PBEsol predicts that polar orthorhombic (Pca21) Hf0.25Zr0.75O2 with Gd on 12.5% of the cation sites and compensating vacancies on 3.12% of the O sites (relaxed lattice parameters and positions (zero stress), one Zr21Hf7Gd4O62 SQS, no configurational averaging) (remark: not checked against measurements; the polar phase is strongly distorted; a more distorted form of the stress-free polar phase is lower; 4f levels left out) has a calculated Eg (counting any defect levels) of 3.59 eV.